Formula & Theory & Activation barrier with respect to the separately adsorbed reactants [eV] \\
\hline
surface step CHCHCHCHCH* + O* → CHCHCCHCH* + OH* on the (100) face of rhodium & RPBE//rev-vdW-DF2 & 1.31 \\